Computed values

Formula; Case; Theory; Remark; Result
elementary step CHOH* + * → COH* + H* on Ru(10-11); -; harmonic transition-state theory on optB88-vdW//rev-vdW-DF2; the same calculation in rev-vdW-DF2 missed its lab check on barriers; log10(k_rev/s⁻¹) at 300 °C, per site at unit coverages 2.7
the reaction SiClOC(CH3)(CHC(CH3)(O))* → acac* + SiCl* on Sc/Si-terminated ScSi(010) (axes c < a < b); acac: acetylacetonate; harmonic transition-state theory on RPBE//rev-vdW-DF2; "the program warned about an electronic state; a bond is so stretched that an adsorbate may be little more than its pieces; the path may rise further; only an estimate, as no saddle converged; further bonds break past the saddle"; log10(k_rev/s⁻¹) at 300 °C, per site at unit coverages 4.3
the reaction SiF3I* → SiF3* + I* on Si-terminated MnP-type RhSi(011) (axes b < a < c); -; harmonic transition-state theory on RPBE//rev-vdW-DF2; -; "log10(k_rev/s⁻¹) at 300 °C, per site at unit coverages -2.5; log10 of the reaction probability per gas-surface collision at 300 °C -13.0"
formation of MoCl2* and NH3* from Mo(NH3)Cl2* on the Mo/N-terminated (001) facet of β-phase Mo2N; -; harmonic transition-state theory on r2SCAN+rVV10//rev-vdW-DF2; "the same calculation in rev-vdW-DF2 missed its lab check on barriers; the program warned about an electronic state"; log10(k_rev/s⁻¹) at 300 °C, per site at unit coverages 6.0
Langmuir–Hinshelwood step H2* + I* → HI* + H* on Si-terminated TaSi2(10-12); -; harmonic transition-state theory on RPBE//rev-vdW-DF2; -; log10(k_rev/s⁻¹) at 300 °C, per site at unit coverages 8.2
elementary step *SiIN(C(CH3)(NCH(CH3)2))(CH(CH3)2) → *iPr-amd + *SiI on δ-Ni2Si(100) (Ni-terminated, axes b < a < c); iPr-amd: N,N'-diisopropylacetamidinate; harmonic transition-state theory on rev-vdW-DF2; "this method missed its lab check on barriers; a bond is so stretched that an adsorbate may be little more than its pieces; the surface itself rearranges; the barrier may be too low, as DFT didn't follow the whole path"; log10(k_rev/s⁻¹) at 300 °C, per site at unit coverages 5.2
the reaction CO* → C* + O* on Si-terminated CoSi2(111) precovered with 16.1 Si per nm²; 1.12 nm² cell; harmonic transition-state theory on optB88-vdW//rev-vdW-DF2; "the same calculation in rev-vdW-DF2 missed its lab check on clean surfaces' barriers; the surface itself rearranges"; log10(k_rev/s⁻¹) at 300 °C, per site at unit coverages -1.8
reaction Ta((CH3)3CN)(N(CH3)2)2(NH2)* + H* → Ta((CH3)3CN)(N(CH3)2)(NH2)* + HN(CH3)2* on N-terminated ε-TaN(10-11); -; harmonic transition-state theory on RPBE//rev-vdW-DF2; -; log10(k_rev/s⁻¹) at 300 °C, per site at unit coverages -6.0
reaction W((CH3)3CN)* + O* → W(CH3C(CH2)(CH3)N)* + OH* on W(110); -; harmonic transition-state theory on r2SCAN+rVV10//rev-vdW-DF2; "the same calculation in rev-vdW-DF2 missed its lab check on barriers; the barrier may be far too high, as the path may not begin at the reactant's lowest pose"; log10(k_rev/s⁻¹) at 300 °C, per site at unit coverages 3.6
conversion of PtCl2(CO)2* + SiH3* into PtCl(CO)2* + SiH3Cl* on the Si-terminated PtSi(011) slab (bulk cell with b < a < c); -; harmonic transition-state theory on r2SCAN+rVV10//rev-vdW-DF2; "the same calculation in rev-vdW-DF2 missed its lab check on barriers; a bond is so stretched that an adsorbate may be little more than its pieces; the barrier may be far too high, as the path may not begin at the reactant's lowest pose; further bonds break past the saddle"; log10(k_rev/s⁻¹) at 300 °C, per site at unit coverages 8.9
surface reaction C5H5* → cyclo[CCHCHCHCH]* + H* on NbSi2(10-12) (Si termination); -; harmonic transition-state theory on optB88-vdW//rev-vdW-DF2; "the same calculation in rev-vdW-DF2 missed its lab check on barriers; the surface itself rearranges"; log10(k_rev/s⁻¹) at 300 °C, per site at unit coverages 2.2
reaction cyclo[C(C)CCHCHCH]* → CHCHCHC(C)C* on Ni/Si-terminated NiSi(111); -; harmonic transition-state theory on optB88-vdW//rev-vdW-DF2; the same calculation in rev-vdW-DF2 missed its lab check on barriers; log10(k_−1/s⁻¹), reverse step, T = 300 °C 6.7